TaRh3 (P6_3/mmc), (0001) face, slab thickness = 19.9 Å | GGA-PBEsol | density of states within about 0.2 eV of the Fermi level: 0.713 states/eV per atom
Lu2Ni2In (P4/mbm), (1 0 0) face, slab thickness = 3.6 Å | HISS+SOC | density of states within about 0.2 eV of the Fermi level: 0.489 states/eV per atom